{"compound": "Nb3B4", "space_group": "Immm", "method": "PW91", "density of states within about 0.2 eV of the Fermi energy [states/eV per atom]": 0.305}